DFT results

Sr2Ag4InAl3 in P-4m2 by r2SCAN => formation energy -0.27 eV/atom
half-Heusler HfRuSb by r2SCAN => interband ε2 (0.5 eV) 11, interband ε2 (0.75 eV) 1.8, interband ε2 (1 eV) 1.1, interband ε2 (1.25 eV) 1.5, interband ε2 (1.5 eV) 5.1, interband ε2 (2 eV) 9.7
Y2Pd4InGe3 in P-4m2 by r2SCAN => plasma frequency 4.91 eV, rms Fermi velocity 6.01 ×10⁵ m/s, resistivity times mean free path 12.8 ×10⁻¹⁶ Ω m², lowest plasma frequency 4.58 eV, highest plasma frequency 5.07 eV, resistivity times mean free path along best axis 11.7 ×10⁻¹⁶ Ω m²
Sr2FeSnO6 in P4/mmm by HSE06 => sizes of the largest moments within atomic spheres (Fe) 3.50 μB
PtTeS in C2/m by r²SCAN+rVV10 => absorption of a small sphere in water (400 to 700 nm) 11 μm²/μm³, absorption of a small sphere in water (700 to 1350 nm) 3.6 μm²/μm³
Mn5As in C2/m by r2SCAN => mean Bader charge (Mn) 0.22 e, mean Bader charge (As) -1.10 e
sodium ditungstate in Cmce by r2SCAN => formation energy -2.34 eV/atom; vs experimental value: formation enthalpy = -2485 kJ/mol
CuC10N2H8Cl4 in P-1 by r²SCAN+rVV10 => bulk modulus 13 GPa
In2TeS5 in P1 by r²SCAN+rVV10 => electron mass (at 46° from the normal to the bc plane) 0.54 m_e, electron mass (at 11° from the normal to the ab plane) 0.99 m_e, electron mass (at 29° from a) 7.2 m_e
MgBeTe2 in P-4m2 by HSE06 => computed least direct gap 2.93 eV, computed band gap with spin-orbit coupling 2.63 eV, computed least direct gap with spin-orbit coupling 2.63 eV
Nb12In3Ga in Pmmm by r2SCAN => colour CIELAB (L*) 80, colour CIELAB (a*) 3, colour CIELAB (b*) 2, colour CIELAB (C*) 4
Pr2MoC2 in P42/mnm by r2SCAN => colour CIELAB (L*) 73, colour CIELAB (a*) 2, colour CIELAB (b*) 1, colour CIELAB (C*) 3